{"compound": "HfZrO4", "space_group": "Cmmm", "system": "interstitial H", "method": "DD-RSH-CAM", "remark": "this charge state isn't settled", "d_min(H–Hf), q = -2 [angstrom]": 1.95, "d_min(H–Hf), q = -3 [angstrom]": 2.04}
{"compound": "monoclinic HfO2", "system": "H-for-O substitution (H_{O}), Wyckoff 4e, neighbour shell 3 × Hf + 1 × O, d_avg = 2.19 Å", "method": "DFT (r2SCAN)", "d_min(H–Hf), q = 0 [angstrom]": 2.07, "magnitude of the H displacement from its lattice site for defect charge 0 [angstrom]": 0.09, "d_min(H–Hf), q = -1 [angstrom]": 2.03, "magnitude of the H displacement from its lattice site for defect charge -1 [angstrom]": 0.41}
{"compound": "hafnon (HfSiO4)", "system": "H-for-O substitution (H_{O})", "method": "DFT (r2SCAN)", "d_min(H–Hf), q = -1 [angstrom]": 1.93, "magnitude of the H displacement from its lattice site for defect charge -1 [angstrom]": 1.07}